Calculated properties

Crystal  Space group  Case  Method  Remark  Result
Ba(HO<sub>2</sub>)(H<sub>2</sub>O)<sub>8</sub>⁺ (aq)  -  capped square antiprismatic, singlet, ligand bound by 1 O, protonated at O; ligand, in any protonation state: peroxide  B3LYP-D4/C-PCM with 12 explicit outer waters  -  avg. d(Ba–O_ligand) 2.793 Å; mean Ba–O(water) bond distance 2.914 Å; number of H-bonds donated to outer-shell waters 15; total number of HBs accepted from the outer solvating waters 8
amorphous HfO2 with 6.7 OH per nm²  -  HfI4 adsorbed on a full inhibitor layer of butanethiol (bound by BuSH + OH* → C4H9S* + H2O; 3.3 per nm²), 1.19 nm² cell  r2SCAN+rVV10  one patch of a glass that a learned potential made  closest Hf···S contact, Hf of the molecule to S of an inhibitor 2.59 Å; vertical position of the precursor's Hf atom relative to the topmost non-hydrogen atom of the unperturbed layer, positive above -0.8 Å; Q<sub>Bader</sub>(adsorbate) -0.04 e
CaPdIn4  Cmcm  r2SCAN structure, axes a < c < b  r2SCAN + Boltzmann transport with a constant mean free path  not checked against measurements  transverse ordinary magnetoresistance Δρ/ρ<sub>0</sub> (three-axis mean, B × mean free path = 100 T·nm) 3.3 %; transverse ordinary magnetoresistance Δρ/ρ<sub>0</sub> (three-axis mean, B × mean free path = 1000 T·nm) 69 %; orbital Δρ<sub>∥</sub>/ρ<sub>0</sub> averaged over three axes at Bℓ = 100 T·nm 1.3 %; orbital Δρ<sub>∥</sub>/ρ<sub>0</sub> averaged over three axes at Bℓ = 1000 T·nm 19 %
N-substituted Rh(111) (one host atom replaced in the top layer)  -  N displaced from the lattice site after relaxation  BEEF-vdW on rescaled rev-vdW-DF2 geometries  the same calculation in rev-vdW-DF2 missed its lab check on pure metals; metastable, as the impurity lies lower away from the site  N-on-Rh defect formation energy E<sub>f</sub> (chemical potentials: gas-phase NH<sub>3</sub> − 3/2 H<sub>2</sub> for N, elemental solid for Rh) 2.08 eV; E<sub>seg</sub> (vs. equivalent site 4.3 Å deep, negative when this site is preferred) -1.66 eV
free-standing (101) slab of tetragonal (P42/nmc) HfO<sub>2</sub> with 6 cation layers  -  indexed with a = 3.6 Å, b = 3.6 Å, c = 5.2 Å, no adsorbates, In-doped in the second cation layer, 2 In on Hf sites and 1 O vacancy per 45 Å² cell  r2SCAN+rVV10  not checked against measurements; the doped film is only metastable  solution energy (taking up bixbyite In2O3 and giving off monoclinic HfO2) 0.142 eV per In; doping-induced change in the vacuum level difference (dopant-side surface minus opposite surface) -0.92 eV
gas-phase reaction SiBr2 → SiBr + Br  -  -  PBE0-D3(BJ)  -  bond dissociation enthalpy (BDE) at 298 K 358.7 kJ/mol; reaction entropy ΔS<sub>r</sub> (298 K, 1 bar) 117 J/(mol K)
Ga1 In1 O4 Zn1  P2/m  Ga self-interstitial, Ga and Zn ordered in rows, charge +1, on the In site with 6 O at 2.15 to 2.21 Å, atom: Ga with 4 O at 1.91 to 1.99 Å and 1 In at 2.39 Å, part of the defect  r2SCAN ΔSCF  such values missed their lab check, which had only other elements; metastable, as the same atoms form a lower defect  Ga 2p core-level shift relative to the perfect crystal -0.12 eV; initial-state contribution to the Ga 2p core-level shift relative to the perfect crystal 0.62 eV; final-state relaxation contribution to the Ga 2p BE shift from the perfect-lattice value -0.74 eV
gas-phase DI channel e⁻ + InH<sub>3</sub>(PH<sub>3</sub>) → 2e⁻ + InH<sub>2</sub>(PH<sub>3</sub>)⁺ + H  -  -  CCSD(T)//ωB97X-D3(BJ)  not checked against measurements  thermodynamic threshold energy at 0 K 8.94 eV
Sn in place of one Si atom in the top plane of the Si-terminated tetragonal MoSi2(112) surface  -  -  RPBE on rescaled rev-vdW-DF2 geometries  the same calculation in rev-vdW-DF2 missed its lab check on pure metals  impurity formation energy E<sub>form</sub> for Sn in place of Si, relative to the elemental solids α-Sn and Si -0.39 eV; E<sub>seg</sub> (vs. equivalent site 4.4 Å deep, negative when this site is preferred) -2.35 eV
a-SrTiO<sub>3</sub>  -  reaction Ti-O + H2O → Ti-OH + H-O of one molecule with one Ti-O bond, for one 1.8 Å Ti–O bond chosen for a low-energy transition state, attacked Ti bonded to 5 O, leaving O bonded to 1 Ti and 3 Sr at 100°, 100° and 106° to that bond  PBE0-D3(BJ) on r2SCAN+rVV10 geometries  barely checked against measurements; a learned potential made the glass; other bonds change too; probably about 0.2 eV too low, to judge by coupled cluster on molecules; the search is unsure in glasses with a metal; includes the molecule's move from another atom, where it may react more easily; the attacked bond doesn't fully break; a higher saddle may lie on the way  barrier height from the molecule's lowest-energy configuration adjacent to the bond 0.27 eV
single-layer AlTe with a GaSe-type structure stacked on polar single-layer α-In<sub>2</sub>Se<sub>3</sub>  -  1×1 on 1×1 cells, the polar layer strained to fit, the polar layer's dipole away from GaSe-type AlTe, which lies on its sixfold side  optB86b-vdW  not checked against measurements  VB edge position relative to E<sub>vac</sub> on the upper side -5.363 eV; CBM energy referenced to the top-surface vacuum level -5.131 eV
electron-induced dipolar dissociation of gaseous BOCl<sub>2</sub> into O⁻ and BCl<sub>2</sub>⁺  -  -  r2SCAN-D4//ωB97X-D3(BJ)  not checked against measurements  thermodynamic threshold energy at 0 K 11.86 eV
V_Rh on RhSi(001) (MnP prototype, Si termination)  -  bulk-truncated surface, most stable termination  RPBE + transition-state theory with r2SCAN vibrations  the same calculation in r2SCAN missed its lab check on pure metals' adatoms; a lower path may exist; may depend on the cell's size; this ideal face wouldn't be stable in equilibrium  log10 D of the defect itself, not weighted by its concentration, in cm²/s at 300 °C across [010] -11.5
cyclo[CH(SiI)CHCHCHCH] adsorbed on Ni-terminated δ-Ni2Si(100) (axes b < a < c)  -  -  rev-vdW-DF2  this method missed its lab check  ΔE<sub>f</sub> [HI(g)/SiH<sub>4</sub>(g)/CH<sub>4</sub>(g)/H<sub>2</sub>(g) reference] 2.40 eV
ML SnSe (structure type: SnS)  -  zigzag-direction strain of +2%, laterally clamped, geometry optimization from a polar state  DFT (LDA)  not checked against measurements; the polar form is unstable; another form is lower than the polar one  VB edge position relative to E<sub>vac</sub> on the upper side -4.357 eV; CBM energy referenced to the top-surface vacuum level -3.830 eV
a-In–Ga–Zn–O with cation ratio In:Ga:Zn = 2:1:1  -  O atom (bonded to 2 In and 1 Ga at 1.81 to 2.16 Å), sample 6, generated by quenching, no defect introduced  LAK on r2SCAN geometries  such values missed their lab check; a learned potential made the glass  ¹⁷O QCC (C_Q) 2.77 MHz